Calculated properties

VHfSe₄ (P2₁/m), ferromagnetic configuration / rev-vdW-DF2 / formation energy from the elements: -1.0 eV atom⁻¹
Bi₅GeS₄ (I4/m) / DFT-r2SCAN / formation energy from the elements: -0.1 eV atom⁻¹
Au₂Co₇Y₃ (R3̄m) / r2SCAN+rVV10 (remark: doubtful: it includes the strain energy of another functional's geometry) / formation energy from the elements: -0.2 eV atom⁻¹
SnMgCs₂Se₄ (I4̄2m) / DFT-HSE06 / formation energy from the elements: -1.1 eV atom⁻¹
ordered Cd₀.₂₅Hg₀.₂₅Zn₀.₅Te₀.₅Se₀.₅ (P1) / DFT-HSE06 / formation energy from the elements: -0.6 eV atom⁻¹
Al₂Au₂GeO₆ (C2/m) / optB88-vdW (remark: doubtful: it includes the strain energy of another functional's geometry) / formation energy from the elements: -2.0 eV atom⁻¹
Au₂CeSi₂ (I4/mmm) / DFT-r2SCAN / formation energy from the elements: -0.6 eV atom⁻¹
Bi₂Ni₈P (Immm) / DFT-HSE06 / formation energy from the elements: -0.1 eV atom⁻¹
PtAuF4 (C2/m) / DFT (LDA) / formation energy from the elements: -0.9 eV atom⁻¹
La3CuTiS7 (P63) / DFT-HSE06 / formation energy from the elements: -2.0 eV atom⁻¹
SrHOCl (P6₃mc) / DFT-r2SCAN / formation energy from the elements: -2.4 eV atom⁻¹
ordered Sn₁.₂₅Si₀.₇₅C (P3m1) / PET-OMat-S (machine-learned potential) / formation energy from the elements: 0.5 eV atom⁻¹
Ag2Au3In (C2) / mBEEF / formation energy from the elements: -0.1 eV atom⁻¹
ordered CuGa₀.₂Al₀.₈ (P4/mmm) / PET-OMat-S (machine-learned potential) / formation energy from the elements: -0.1 eV atom⁻¹
SnGa₄Ca₅ (P4/mmm) / MACE-MPA-0 (machine-learned potential) / formation energy from the elements: -0.5 eV atom⁻¹
InPTe (C2/m) / DFT-r2SCAN (remark: doubtful: it includes the strain energy of another functional's geometry) / formation energy from the elements: -0.1 eV atom⁻¹